Q: What does PBEsol give for nitrogen-site sulfur (SN) (next to 1 Hf, 1 Ti and 4 Zr) in Hf2ZrTiN4 (hafnium zirconium titanium nitride) (space group P4mm, no. 99) (1 in every 16 substituted)?
A: The D(E) averaged from about 0.4 eV below to about 0.4 eV above EF is 0.368 states/eV per atom.

Q: What does PBEsol give for Ba5Au2Ga intermetallic (space group I4/mcm, no. 140)?
A: The D(E) averaged from about 0.4 eV below to about 0.4 eV above EF is 1.040 states/eV per atom.

Q: What does r2SCAN give for RuAuZn2 intermetallic (space group P4/mmm, no. 123)?
A: The D(E) averaged from about 0.4 eV below to about 0.4 eV above EF is 0.377 states/eV per atom.

Task: estimate the vdW-DF2 result for rhodium-site silver (AgRh) in Rh2Pt9Au intermetallic (space group P4/mmm, no. 123) (1 in every 4 substituted).
Answer: D(E) averaged from about 0.4 eV below to about 0.4 eV above EF 1.606 states/eV per atom

Q: What does MGGAC give for gamma-trititanium pentoxide?
A: The D(E) averaged from about 0.4 eV below to about 0.4 eV above EF is 0.647 states/eV per atom.

Q: What does GAM give for gallium-site silicon (SiGa) in Y2Co4GaGe3 (yttrium cobalt gallium germanide) (space group P-4m2, no. 115) (1 in every 4 substituted)?
A: The D(E) averaged from about 0.4 eV below to about 0.4 eV above EF is 0.809 states/eV per atom.

Task: estimate the PBEsol result for Cd substituting for Ga in ScRu2Ga2 (space group P4/mbm) (1 in 12).
Answer: D(E) averaged from about 0.4 eV below to about 0.4 eV above EF 0.426 states/eV per atom

Task: estimate the PBEsol result for niobium-site hafnium (HfNb) in NbW2Ge2Si4 (space group Fmm2, no. 42) (1 in every 4 substituted).
Answer: D(E) averaged from about 0.4 eV below to about 0.4 eV above EF 0.232 states/eV per atom

Q: What does HSE06 give for vanadium-site hafnium (Hf_V) in A15 V3Pd (space group Pm-3n, no. 223) (1 in every 24 substituted)?
A: The D(E) averaged from about 0.4 eV below to about 0.4 eV above EF is 0.826 states/eV per atom.

Q: What does MGGAC give for zinc-site cadmium (CdZn) in Ca2MgZn3 intermetallic (space group R-3m, no. 166) (1 in every 12 substituted)?
A: The D(E) averaged from about 0.4 eV below to about 0.4 eV above EF is 0.536 states/eV per atom.

Task: estimate the r2SCAN result for hexagonal ditantalum nitride (space group P-31m, no. 162).
Answer: D(E) averaged from about 0.4 eV below to about 0.4 eV above EF 0.343 states/eV per atom

Q: What does r2SCAN give for scandium-site tungsten (WSc) in MgSc2Al9 intermetallic (space group P4/mmm, no. 123) (1 in every 8 substituted)?
A: The D(E) averaged from about 0.4 eV below to about 0.4 eV above EF is 0.375 states/eV per atom.

Q: What does PBEsol give for a neutral oxygen-site vacancy (VO) in CaNi3O4 (calcium nickel oxide) (space group Pm-3n, no. 223) (32-atom simulation cell)?
A: The D(E) averaged from about 0.4 eV below to about 0.4 eV above EF is 0.496 states/eV per atom.

Task: estimate the r2SCAN+rVV10 result for Ti2PbN (space group R-3m).
Answer: D(E) averaged from about 0.4 eV below to about 0.4 eV above EF 0.602 states/eV per atom

Task: estimate the r2SCAN result for aluminum-site zinc (ZnAl) in nickel monoaluminide (space group I41/amd, no. 141) (1 in every 18 substituted).
Answer: D(E) averaged from about 0.4 eV below to about 0.4 eV above EF 0.282 states/eV per atom

Task: estimate the r2SCAN result for rhodium-site silver (AgRh) (site 2 of 2) in HfRh6Sb (hafnium rhodium antimonide) (space group P4/mmm, no. 123) (1 in every 24 substituted).
Answer: D(E) averaged from about 0.4 eV below to about 0.4 eV above EF 0.698 states/eV per atom

Q: What does PBEsol give for a neutral selenium-site vacancy (VSe) (site 1 of 2) in La4BiAsSe2 (space group P2/m, no. 10) (32-atom simulation cell)?
A: The D(E) averaged from about 0.4 eV below to about 0.4 eV above EF is 0.535 states/eV per atom.

Q: What does r2SCAN-L give for IrCu2Al9 (space group P4/mmm)?
A: The D(E) averaged from about 0.4 eV below to about 0.4 eV above EF is 0.331 states/eV per atom.

Q: What does r2SCAN give for TiW (space group R3)?
A: The D(E) averaged from about 0.4 eV below to about 0.4 eV above EF is 0.946 states/eV per atom.

Task: estimate the PBEsol result for a neutral iron antisite on the manganese site (FeMn) (next to 12 Mn) in Mn7Fe intermetallic (space group Fm-3m, no. 225) (32-atom simulation cell).
Answer: D(E) averaged from about 0.4 eV below to about 0.4 eV above EF 1.404 states/eV per atom, DOS spin polarization near EF -5.32 % and largest on-site spin moment 1.141 μ_B

Q: What does revTPSS give for a neutral C vacancy (site 1 of 3) in ZrTi3C3N (space group R3m) (32-atom cell)?
A: The D(E) averaged from about 0.4 eV below to about 0.4 eV above EF is 0.257 states/eV per atom.

Q: What does r2SCAN give for a neutral magnesium-site vacancy (VMg) (site 5 of 5) in Mg14AgIn intermetallic (space group P4/mmm, no. 123) (32-atom simulation cell)?
A: The D(E) averaged from about 0.4 eV below to about 0.4 eV above EF is 0.410 states/eV per atom.

Task: estimate the OFR2 result for a substitutional cadmium impurity (CdMn) (site 3 of 4) in manganese (space group I-43m, no. 217) (1 in every 29 substituted) (remark: doubtful).
Answer: D(E) averaged from about 0.4 eV below to about 0.4 eV above EF 1.068 states/eV per atom, DOS spin polarization near EF 8.51 %, total spin magnetic moment of the cell 9.269 μ_B and largest on-site spin moment 3.147 μ_B

Task: estimate the HSE06 result for Ta4Se3S3 (space group Pm, no. 6).
Answer: D(E) averaged from about 0.4 eV below to about 0.4 eV above EF 0.307 states/eV per atom

Q: What does HSE12s give for NbMo2 intermetallic (space group Fd-3m, no. 227)?
A: The D(E) averaged from about 0.4 eV below to about 0.4 eV above EF is 0.819 states/eV per atom.

Task: estimate the r2SCAN result for a neutral germanium-site vacancy (VGe) in IrNi2Ge (iridium nickel germanide) (space group P4/mmm, no. 123) (32-atom simulation cell) (remark: doubtful: the cells may be in different spin or electronic states, so their differences needn't come from the stated change).
Answer: D(E) averaged from about 0.4 eV below to about 0.4 eV above EF 0.794 states/eV per atom and total spin magnetic moment of the cell 7.462 μ_B

Task: estimate the vdW-DF-cx result for Co6HfZr2Si6 (cobalt hafnium zirconium silicide) (space group I4/mmm, no. 139).
Answer: D(E) averaged from about 0.4 eV below to about 0.4 eV above EF 0.581 states/eV per atom

Task: estimate the HLE17 result for a neutral selenium interstitial (Se_i) in Sc6BSe5 (space group C2/m, no. 12) (36-atom simulation cell).
Answer: D(E) averaged from about 0.4 eV below to about 0.4 eV above EF 0.487 states/eV per atom

Task: estimate the AM05 result for a neutral nickel-site vacancy (VNi) (13-fold site) in Ni5As2 (nickel arsenide) (space group C2/c, no. 15) (28-atom simulation cell).
Answer: D(E) averaged from about 0.4 eV below to about 0.4 eV above EF 0.682 states/eV per atom

Q: What does LDA give for CoNi3B2 (space group Fmm2)?
A: The D(E) averaged from about 0.4 eV below to about 0.4 eV above EF is 0.761 states/eV per atom, the DOS spin polarization near EF is -19.49 % and the largest on-site spin moment is 0.694 μ_B.

Task: estimate the r2SCAN+D3(BJ)-ATM result for carbon-site germanium (GeC) in rock salt tantalum carbide (1 in every 27 substituted).
Answer: D(E) averaged from about 0.4 eV below to about 0.4 eV above EF 0.301 states/eV per atom

Task: estimate the HSE06 result for Zr2Co3Al intermetallic (space group P63/mmc, no. 194) (remark: doubtful: the average over energy may be far from the value at the Fermi level itself, and can even change the other way).
Answer: D(E) averaged from about 0.4 eV below to about 0.4 eV above EF 0.518 states/eV per atom